Simulation summary

Within r2SCAN molecular dynamics, the recoil ejection of Ga from the surface of bare amorphous InGaZnO4 (single trajectory, Ga bonded to 4 O atoms of the slab and 1.28 Å lower than the highest atom, given 14.85 eV of kinetic energy along the outward normal, 1.16 nm² supercell, T = 0 K) (remark: a learned potential made the glass) is found to have a surface-normal KE of Ga (t = 8.45 fs) of 13.34 eV, a surface-normal KE of Ga (t = 17.68 fs) of 10.92 eV, a surface-normal KE of Ga (t = 26.18 fs) of 8.93 eV, a surface-normal KE of Ga (t = 37.6 fs) of 6.99 eV, a surface-normal KE of Ga (t = 50.47 fs) of 5.64 eV and a surface-normal KE of Ga (t = 62.11 fs) of 4.96 eV.